{"compound": "monoclinic HfO2", "system": "Ag atom occupying a Hf lattice site, net spin moment: 1 μB for charge 0, 0 μB for charge -1", "method": "DD-r2SCAN", "remark": "one charge is never the lowest (negative U); such values missed their lab check", "PL FWHM (0 K, electron capture, initial charge 0) [eV]": 0.57}
{"compound": "beta-Si3N4", "space_group": "P63/m", "system": "As on N's site, on the N site with 3 Si neighbours at a mean 1.74 Å, net spin 1 μB at charge -3 and 0 μB at charge -4", "method": "HSE06", "remark": "it has rearranged away from the named sites; one charge is never the lowest (negative U); an unsure charge correction; such values missed their lab check", "free-to-bound emission linewidth at 0 K (hole capture in charge state -4) [eV]": 0.47}
{"compound": "4H-SiC", "space_group": "P63mc", "system": "Tc on Si's site, on the quasi-cubic site of Si, net spin 2 μB at charge +1 and 1 μB at charge 0", "method": "HISS", "remark": "such values missed their lab check", "PL FWHM (0 K, electron capture, initial charge +1) [eV]": 0.34, "free-to-bound emission linewidth at 0 K (hole capture in charge state 0) [eV]": 0.35}
{"compound": "wurtzite GaN", "space_group": "P63mc", "system": "Mo on Ga's site, net spin 0 μB at charge +3 and 1 μB at charge +2", "method": "DD-r2SCAN", "remark": "such values missed their lab check", "PL FWHM (0 K, electron capture, initial charge +3) [eV]": 0.47}
{"compound": "diamond cubic Si", "space_group": "Fd-3m", "system": "Ge on Si's site next to a vacancy of Si, net spin 0 μB at charge +2 and 1 μB at charge +1", "method": "HISS", "remark": "such values missed their lab check", "PL FWHM (0 K, electron capture, initial charge +2) [eV]": 0.10}
{"compound": "beta-Ga2O3", "system": "Te atom occupying an O lattice site, 3-fold Ga-coordinated O site, mean distance 1.91 Å, total magnetic moment 1 μB for q = +1 and 0 μB for q = 0", "method": "DD-r2SCAN", "remark": "one charge is never the lowest (negative U); the host also self-traps holes; such values missed their lab check", "free-to-bound emission linewidth at 0 K (hole capture in charge state 0) [eV]": 0.45}
{"compound": "zinc-blende SiGe", "space_group": "F-43m", "system": "vacancy–B defect pair (Vac_{Ge}–B_{Si}), atomically ordered alloy, net magnetization 1 μB/cell (q = 0), 0 μB/cell (q = -1)", "method": "HSE06", "remark": "the same atoms are lower as another defect; the spin is unsure; such values missed their lab check", "PL FWHM (0 K, electron capture, initial charge 0) [eV]": 0.06, "free-to-bound emission linewidth at 0 K (hole capture in charge state -1) [eV]": 0.05}
{"compound": "quartz (SiO2)", "space_group": "P3221", "system": "H–Hf defect pair (H_{i}–Hf_{Si}), net spin moment: 0 μB for charge +1, 1 μB for charge 0", "method": "r²SCAN", "remark": "one charge is never the lowest (negative U); such values missed their lab check", "free-to-bound emission linewidth at 0 K (hole capture in charge state 0) [eV]": 0.69}
{"compound": "alpha-Al2O3", "space_group": "R-3c", "system": "Os on Al's site, net spin 1 μB at charge 0 and 0 μB at charge -1", "method": "HSE06", "remark": "such values missed their lab check", "PL FWHM (0 K, electron capture, initial charge 0) [eV]": 0.69, "free-to-bound emission linewidth at 0 K (hole capture in charge state -1) [eV]": 0.71}